First-principles data

Formula; Symmetry; Method; Electronic permittivity
Br5Rb; P63/mmc, no. 194; r²SCAN; 6.40